r2SCAN+rVV10 run on Ru (0001), bare, reaction [C6H15O3Si]* + Hf(NMe2)4 → NMe2* + [C6H15O3Si]Hf(NMe2)3* (Hf(NMe2)4 = tetrakis(dimethylamido)hafnium) at a full inhibitor layer of trimethoxy(propyl)silane (bound by Si(nPr)(OMe)3 → SiC6H15O3* + ½ H2; 1.9 per nm²), A = 1.57 nm² per cell (remark: an unconfirmed saddle) finished: Bader charge of the reacting Ru atom at the transition state = 0.14 e, Bader charge of the reacting O atom at the transition state = -1.43 e, Bader charge of the reacting Hf atom at the transition state = 2.46 e, Bader charge of the reacting N atom at the transition state = -1.09 e